Crystal; Symmetry; System; Theory; Remark; Result
Sc-Au-Ag compound ScAuAg; I4mm, No. 107; -; PET-OMat-S (machine-learned potential); without LO-TO splitting; highest optical phonon frequency at Γ 211 cm⁻¹
ordered Ge0.75Si0.25; Pmc21, No. 26; (010) surface, film thickness: 20.6 Å, termination: H; rMS-RPBEl; -; electron affinity 3.5 eV
Mg5In6Ga; Immm; (001) surface, 13.5 Å film; r2SCAN; doubtful; DOS within ~0.2 eV of EF 0.408 states/eV per atom
titanium copper antimonide (Ti10CuSb5); C2, No. 5; neutral V_Ti defect (6-fold site), 32-site supercell; r2SCAN; -; "mean outward NN displacement Δr around the defect -0.117 Å; greatest distance moved by any host atom 0.182 Å"